Calculated properties

DFT-PBEsol predicts that KBiHfTiO$_6$ (F$\bar{4}$3m) has a computed minimum direct energy gap of 1.294 eV.